ωB97X-D3(BJ) run on gaseous LaCl2(NMe2), name: dichloro(dimethylamido)lanthanum finished: r(La-Cl) (center to ligand) = 2.634 Å, interatomic distance d(La-N) = 2.236 Å, θ(Cl–La–Cl) = 128 degrees, min ∠Cl-La-N = 115 degrees, widest angle at lanthanum between La–Cl and La–N bonds = 116 degrees